First-principles data

## VNi intermetallic [No. 129], Ag<sub>Ni</sub> defect, 1-in-16 replacement
SevenNet-l3i5 (machine-learned potential) results
ΔE<sub>sub</sub>: 1.34 eV

## CaMg<sub>5</sub>La<sub>2</sub> intermetallic [No. 139], (100) surface plane, 7.4 Å thick layer
hybrid DFT (HSE06) results
workfunction: 3.14 eV